Simulation summary

Cd2Ta2O7 (space group Fd-3m) was studied in PBEsol, where its ΔH$_{f}$ equals -2.3 eV/atom.
Within r2SCAN, GeSb2Se2Te2 (space group I-4m2) is found to have a ΔH$_{f}$ of 0.0 eV/atom.
Within r2SCAN, monoclinic S$_{5}$Se$_{3}$Zr$_{4}$ (space group Pm, no. 6) (remark: doubtful: it includes the strain energy of another functional's geometry) is found to have a ΔH$_{f}$ of -1.7 eV/atom.
Within PBE, rhombohedral HfO$_{4}$Zr (space group R-3m, no. 166) (remark: doubtful: it includes the strain energy of another functional's geometry) is found to have a ΔH$_{f}$ of -3.4 eV/atom.